First-principles data

formula  space group  case  method  remark  energy relative to the R3c order [meV/atom]
PbZnO3  R32  R32 ordering, 57% unlike pairs  r2SCANh  doubtful: it includes the strain energy of another functional's geometry  11.25